Computed values

Ti<sub>3</sub>NbPb<sub>2</sub>C<sub>2</sub> (P3m1, trigonal) | anisotropic Eliashberg theory in PBEsol | T<sub>c</sub> obtained by solving the anisotropic Eliashberg equations: 3.5 K
Ba2HfNbO6 (P4/mmm) | r2SCAN+rVV10 | ρ<sub>calc</sub>: 7.56 g/cm³ | decomposition energy ΔE<sub>d</sub> (compound minus competing phases): 29 meV atom⁻¹ | cohesive energy: 6.93 eV per atom | total density of states (TDOS) at E<sub>F</sub>: 0.18 per eV per atom
Zn<sub>2</sub>BeH<sub>2</sub>F<sub>4</sub> (C2, monoclinic) | the Bethe-Salpeter equation (on r2SCAN's bands) | S<sub>1</sub> exciton binding energy (BSE): 1.831 eV | first bright exciton energy above S<sub>1</sub>: 0.000 meV | energy of the first non-dark singlet exciton relative to the lowest singlet: 0.000 meV | first bright exciton's total oscillator strength: 6.96 per nm³ | f<sub>osc</sub> (first bright exciton, optimal polarization): 20.9 per nm³ | E(S<sub>1</sub>) − E(T<sub>1</sub>): 537.5 meV
Zr<sub>5</sub>Si<sub>3</sub> (I4/mcm, tetragonal) | DFT (r2SCAN) | formation energy per atom: -0.82 eV per atom; vs expt.: Zr5Si3 (P63/mcm): formation enthalpy = -138 kcal/mol (298 K)
Th<sub>3</sub>PbC (Pm-3m, cubic), wavelength: 450, thickness: 10 | PBEsol, for the best-conducting or the mean polarisation | energy of the first plasmon for the polarisation of highest conductivity or averaged over polarisations: 8.30 eV
Ca<sub>5</sub>Lu<sub>3</sub>Ni<sub>4</sub> (Pmm2, orthorhombic) | DFT (r2SCAN) | volume: 26.9 Å³ per atom
TaAlB4 (P6/mmm) | DFT (r2SCAN) | ρ<sub>calc</sub>: 7.90 g/cm³ | cohesive energy: 6.43 eV per atom | total density of states (TDOS) at E<sub>F</sub>: 0.11 per eV per atom
AuAlTe<sub>2</sub> (Ibam, orthorhombic) | hybrid DFT (HSE06) | calculated band-gap energy: 1.53 eV
MgIr<sub>2</sub>Al (Fm-3m, cubic) | PBEsol with the coupling to phonons | Sommerfeld coefficient: 2.52 mJ/(mol K²)
TbMgNiH4 (P213) | DFT (r2SCAN) | volume: 10.4 Å³ per atom
Hf<sub>2</sub>Ge<sub>2</sub>Te<sub>5</sub>Se (Cm, monoclinic) | r2SCAN+rVV10 | ρ<sub>calc</sub>: 6.81 g/cm³ | decomposition energy ΔE<sub>d</sub> (compound minus competing phases): 28 meV atom⁻¹ | cohesive energy: 4.34 eV per atom
Cs<sub>2</sub>TlBiBr<sub>6</sub> (P4/m, tetragonal) | r2SCAN+rVV10 | volume: 40.1 Å³ per atom
Cs<sub>2</sub>Pb<sub>2</sub>Sn<sub>2</sub>O<sub>7</sub> (P-3m1, trigonal) | r2SCAN+rVV10 | net magnetization: 0.00 μB per atom
ZnMoN<sub>2</sub> (P6<sub>3</sub>mc, hexagonal) | DFT (r2SCAN) | formation energy per atom: -0.40 eV per atom
NaCdF<sub>3</sub> (R-3, rhombohedral) | DFT (r2SCAN) | volume: 14.8 Å³ per atom
Ru<sub>2</sub>Al<sub>3</sub> (I4/mmm, tetragonal) | DFT (r2SCAN) | volume: 13.5 Å³ per atom
YIr<sub>2</sub>Si<sub>2</sub> (I4/mmm, tetragonal) | phonons alone in PBEsol, at 300 K | electron λ<sub>mfp</sub>(300 K): 10.4 nm
Na<sub>2</sub>TiBr<sub>6</sub> (P-31m, trigonal) | hybrid DFT (HSE06) | calculated lowest direct bandgap: 2.54 eV
Be<sub>2</sub>P<sub>2</sub>Se<sub>6</sub> (R-3, rhombohedral) | r2SCAN+rVV10 | minimum energy separation to the next conduction band for states near the CBM: 0.27 eV | smallest separation ΔE<sub>min</sub> to the next band for near-edge hole states: 0.47 eV
orthorhombic ZnGeN<sub>2</sub> | hybrid DFT (HSE06) | calculated band-gap energy: 3.25 eV; vs expt.: band gap = 3.3 eV (orthorhombic, direct)
TlPbSnTe3 (P3m1) | r2SCAN+rVV10 | ρ<sub>calc</sub>: 7.67 g/cm³ | decomposition energy ΔE<sub>d</sub> (compound minus competing phases): 31 meV atom⁻¹ | cohesive energy: 3.08 eV per atom | total density of states (TDOS) at E<sub>F</sub>: 0.61 per eV per atom
LiCoAl2 (Fm-3m) | DFT (r2SCAN) | maximum magnetic moment on an individual atom: 0.45 Bohr magnetons | magnetic polarization J: 0.00 T | Fermi-level spin polarization magnitude: 0.0 % | energy of the lowest non-ferromagnetic order relative to the ferromagnetic state: -6 meV per magnetic atom
ZnICl (P3<sub>1</sub>, trigonal) | hybrid DFT (HSE06) | calculated band-gap energy: 4.35 eV
LiCa2N (P-3m1) | DFT (r2SCAN) | compression modulus: 26 GPa